First-principles data

| compound | symmetry | case | theory | result |
|---|---|---|---|---|
| Mg3MoP4 | Pmn21 | +1% uniaxial strain along [100] | DFT-PBEsol | E_strain 0.235 meV atom⁻¹; uniaxial stress (tension positive) 0.326 GPa |
| orthorhombic GeSiO4 | Cmmm, orthorhombic | -1% biaxial strain in the (001) plane | DFT-PBEsol | E_strain 2.757 meV atom⁻¹; ⟨σ∥⟩ (tension positive) -4.741 GPa |
| tetragonal SrNbNO2 | I4cm, tetragonal | +0.5% uniaxial strain along [110] | DFT (r2SCAN) | E_strain 0.260 meV atom⁻¹; uniaxial stress (tension positive) 1.231 GPa |
| 4H-ZnS | P63mc | +1.2% uniaxial strain along [11-20] | PET-OMat-S (machine-learned potential) | E_strain 0.859 meV atom⁻¹; uniaxial stress (tension positive) 1.122 GPa |
| ZnSiPSb | Cc | +1.5% biaxial strain in the (001) plane | DFT-PBEsol | E_strain 3.238 meV atom⁻¹; ⟨σ∥⟩ (tension positive) 1.509 GPa |
| L12 TiPd3 | Pm-3m | -3% uniaxial strain along [111] | DFT (r2SCAN) | E_strain 13.05 meV atom⁻¹; uniaxial stress (tension positive) -9.540 GPa |
| orthorhombic Na2ZnSiS2Se2 | Fmm2, orthorhombic | -1.2% biaxial strain in the (010) plane | PET-OMAD-S (machine-learned potential) | E_strain 1.993 meV atom⁻¹; ⟨σ∥⟩ (tension positive) -1.129 GPa |
| HfO2 | P42/nmc | +2.4% biaxial strain in the (100) plane, other dimensions held | revTPSS | E_strain 14.88 meV atom⁻¹; ⟨σ∥⟩ (tension positive) 8.824 GPa |
| rhombohedral InGaAl2N4 | R3m, rhombohedral | -2.4% biaxial strain in the (0001) plane | DFT-PBEsol | E_strain 18.01 meV atom⁻¹; ⟨σ∥⟩ (tension positive) -10.15 GPa |
| Al2Te5 | Cmc21 | -1% biaxial strain in the (001) plane | DFT (LDA) | E_strain 1.156 meV atom⁻¹; ⟨σ∥⟩ (tension positive) -0.606 GPa |
| Al4P3As | P-4m2 | +2% biaxial strain in the (001) plane | rSCAN | E_strain 6.772 meV atom⁻¹; ⟨σ∥⟩ (tension positive) 2.542 GPa |
| chloromagnesite (MgCl2) | - | +5.4% shear strain between [1-100] and [11-20] | SevenNet-l3i5+D3(BJ) (machine-learned potential) | E_strain 5.485 meV atom⁻¹; τ_shear 1.481 GPa |
| monoclinic ZrSe2Br2 | C2/m, monoclinic | -3.6% biaxial strain in the (001) plane, other dimensions held | MACE-MPA-0+D3(BJ) (machine-learned potential) | E_strain 20.92 meV atom⁻¹; ⟨σ∥⟩ (tension positive) -3.649 GPa |
| tetragonal Mg2HfZr7Zn2 | I4mm, tetragonal | +3% uniaxial strain along [001], other dimensions held | MACE-MPA-0 (machine-learned potential) | E_strain 4.557 meV atom⁻¹; uniaxial stress (tension positive) 2.227 GPa |
| rhombohedral InCu2Sn4 | R-3m, rhombohedral | +1% biaxial strain in the (11-20) plane | PET-OMAD-S (machine-learned potential) | E_strain 0.748 meV atom⁻¹; ⟨σ∥⟩ (tension positive) 0.567 GPa |
| montroydite (HgO) | - | -1% biaxial strain in the (001) plane | r2SCAN+D3(BJ) | E_strain 0.875 meV atom⁻¹; ⟨σ∥⟩ (tension positive) -0.866 GPa |